* ZrIr2Ge (#63): DFT-r2SCAN volume-specific absorption cross-section σ_abs/V of a small sphere in H₂O (400–700 nm) 11 μm²/μm³, volume-specific absorption cross-section σ_abs/V of a small sphere in H₂O (700–1350 nm) 4.6 μm²/μm³
* SnCrCdS4 (#74): DFT-r2SCAN number of 5p electrons per tin atom in filled states 1.8, number of 3p electrons per sulfur atom in filled states 4.8, mean energy of the filled sulfur 3p states measured from the Fermi level -4.22 eV
* Ir2RuTe6 (#12): DFT-r2SCAN volume-specific absorption cross-section σ_abs/V of a small sphere in H₂O (400–700 nm) 8.3 μm²/μm³, volume-specific absorption cross-section σ_abs/V of a small sphere in H₂O (700–1350 nm) 2.2 μm²/μm³
* IrCd2Na3O6 (#12): DFT-r2SCAN volume-specific absorption cross-section σ_abs/V of a small sphere in H₂O (400–700 nm) 7.6 μm²/μm³, volume-specific absorption cross-section σ_abs/V of a small sphere in H₂O (700–1350 nm) 8.8 μm²/μm³
* Pu3ZnTl2O12 (#12): r2SCAN shifted to the HSE06 gap refractive index in the long-wavelength limit 2.25, ion-clamped dielectric constant 5.04, 589 nm refractive index 2.41, optical anisotropy Δn in the long-wavelength limit 0.084, birefringence at 589 nm 0.225, lowest photon energy with direct absorption coefficient α_dir ≥ 1 μm⁻¹ 2.58 eV
* ordered Hf0.5Zr0.5O2 (#115): r2SCAN shifted to the HSE06 gap refractive index in the long-wavelength limit 2.13, ion-clamped dielectric constant 4.54, 589 nm refractive index 2.17, optical anisotropy Δn in the long-wavelength limit 0.094, birefringence at 589 nm 0.101, constringence 45
* W3TaB4 (#25): DFT-r2SCAN formation energy from the elements -0.50 eV atom⁻¹
* Fe2Cu4Y2Sr4O15 (#69): r2SCAN+U formation energy from the elements -2.24 eV atom⁻¹
* AlMoNb2 (#123): DFT-r2SCAN G 73.9 GPa, Young's modulus E 195 GPa, Poisson's ratio (μ) 0.32, density 7.61 g/cm^3, incompressibility K 182 GPa, A_U 0.26
* C15H15N3O5 (#2): r2SCAN+rVV10 number of 2p electrons per nitrogen atom in filled states 3.7, DOS-weighted average of E − E_VBM over occupied N 2p states -4.55 eV
* ZrAu (P4/nmm): DFT-r2SCAN 4d-projected local density of states at the Fermi level per eV per zirconium atom 0.65, 5d-projected local density of states at the Fermi level per eV per gold atom 0.048
* SnSrOSe (#62): r2SCAN+rVV10 average Sr Bader charge 1.57 e, average Sn Bader charge 0.93 e, average O Bader charge -1.40 e, average Se Bader charge -1.10 e
* Zr2HfScO (#123): DFT-r2SCAN formation energy from the elements -1.21 eV atom⁻¹
* ZrAuZnGa (Pmmm): DFT-r2SCAN zz component of the Zr electric-field-gradient tensor in its principal axis system -1.33 ×10²¹ V/m², EFG asymmetry parameter η at the Zr site 0.81, unsigned quadrupole coupling constant (QCC) of Zr 5.65 MHz, highest zero-field quadrupole resonance frequency of the Zr nuclei 1.54 MHz, zz component of the Zn electric-field-gradient tensor in its principal axis system 3.40 ×10²¹ V/m², EFG asymmetry parameter η at the Zn site 0.15
* PtPdNb2 (#65): DFT-r2SCAN unscreened Drude ħω_p 6.43 eV, minimum unscreened plasma energy over polarizations 6.34 eV, lowest plasmon energy 13.16 eV, −Re(ε)/Im(ε) at a wavelength of 633 nm 0.41, solar absorptivity of the opaque material 34 %, luminous transmittance of a 10 nm thick film 19 %
* AlNiNb (#107): DFT-r2SCAN product of resistivity and electron mean free path along the least favourable axis 15.1 ×10⁻¹⁶ Ω m²
* Fe2RaS4 (#87): DFT-r2SCAN m_e* in the ab plane 3.7 m_0, m_e*[001] 2.9 m_0
* FeLiNa2N2 (#72): DFT-HSE06 theoretical band-gap energy 0.00 eV
* Se (Cc): r2SCAN+rVV10 shifted to the HSE06 gap refractive index in the long-wavelength limit 3.23, ion-clamped dielectric constant 10.4, 589 nm refractive index 4.20, optical anisotropy Δn in the long-wavelength limit 1.012, birefringence at 589 nm 1.413, lowest photon energy with direct absorption coefficient α_dir ≥ 1 μm⁻¹ 1.44 eV; vs experiment: Se (amorphous): electronic permittivity = 6.6 (298 K); Se (phase not stated): refractive index = 2.93 (at 589 nm, isotropic form); Se (trigonal, P3121): size of the birefringence = 1.04
* Rh2Mg5 (#194): DFT-r2SCAN Fermi-level density of states 0.34 per eV per atom
* Sn2Cd2Sb3As (#5): DFT-HSE06 theoretical minimum direct band gap 0.15 eV, theoretical band gap including spin-orbit coupling 0.00 eV
* InBa2AsO (#11): r2SCAN+rVV10 volume 28.6 Å3/atom
* MoYO3 (#62): r2SCAN+U shifted to the HSE06 gap refractive index in the long-wavelength limit 2.26, ion-clamped dielectric constant 5.12, 589 nm refractive index 2.35, optical anisotropy Δn in the long-wavelength limit 0.084, birefringence at 589 nm 0.105, constringence 16
* Au6Cu2Pd3 (#2): DFT-r2SCAN N(E_F) including spin-orbit coupling 0.30 per eV per atom